CuInCrTe3 [P21/m] was studied in r2SCAN+rVV10, where its formation energy equals -0.3 eV per atom.
Within r2SCAN meta-GGA, GdNiGe2 [Cmcm, No. 63] is found to have a formation energy of -0.7 eV per atom.
Sr4NiSn8 [Pmm2, No. 25] was studied in r2SCAN meta-GGA, where its formation energy equals -0.4 eV per atom.
Sr3Tl2Pb [Cmmm, No. 65] was studied in r2SCAN meta-GGA, where its formation energy equals -0.6 eV per atom.
Within r2SCAN+rVV10, Fr2KLaI6 [Fm-3m, No. 225] is found to have a formation energy of -1.7 eV per atom.
Within r2SCAN+U, VSbO2Cl [P21/m, No. 11] is found to have a formation energy of -1.6 eV per atom.
Ba3LaInSe6 [R-3c] was studied in r2SCAN+rVV10, where its formation energy equals -2.0 eV per atom.
Within r2SCAN+rVV10, Rb2K2HgSb2 [R-3m] is found to have a formation energy of -0.5 eV per atom.
Zr2MnFe3 [P63/mmc, No. 194] was studied in r2SCAN meta-GGA, where its formation energy equals -0.2 eV per atom.
Within r2SCAN+rVV10, TlSrBr2Cl [Cmcm, No. 63] is found to have a formation energy of -2.0 eV per atom.
Sc8CuAg2 [C2/m, No. 12] was studied in r2SCAN meta-GGA, where its formation energy equals -0.1 eV per atom.
ZrMnP [P21/m, No. 11] was studied in r2SCAN meta-GGA, where its formation energy equals -1.1 eV per atom.
Within r2SCAN+U+rVV10, NaAgMnCl6 [C2, No. 5] is found to have a formation energy of -1.2 eV per atom.
Cu6Zn6Sn [Immm, No. 71] was studied in r2SCAN meta-GGA, where its formation energy equals 0.0 eV per atom.
Ba3FeUSe6 [R-3c] was studied in r2SCAN+rVV10, where its formation energy equals -1.8 eV per atom.
Within r2SCAN meta-GGA, BaZnGe3 [I4mm, No. 107] is found to have a formation energy of -0.3 eV per atom.
RbAgCdCl4 [P21/m, No. 11] was studied in r2SCAN+rVV10, where its formation energy equals -1.4 eV per atom.
Sr2MnMoO6 [P1, No. 1] was studied in r2SCAN+U, where its formation energy equals -2.6 eV per atom.
PdTi6S12 [C2/m, No. 12] was studied in r2SCAN meta-GGA, where its formation energy equals -1.4 eV per atom.
Within r2SCAN+rVV10, LiBa2As2 [C2/m, No. 12] is found to have a formation energy of -1.2 eV per atom.
LiTlSnBr4 [P21/m] was studied in r2SCAN+rVV10, where its formation energy equals -1.1 eV per atom.
Within r2SCAN meta-GGA, Hf2TiC2 [C2/m, No. 12] is found to have a formation energy of -0.9 eV per atom.
Within r2SCAN+rVV10, PdP4F12 [I-43m, No. 217] is found to have a formation energy of -2.5 eV per atom.
La4AuAsS2 [P2/m, No. 10] was studied in r2SCAN+rVV10, where its formation energy equals -1.8 eV per atom.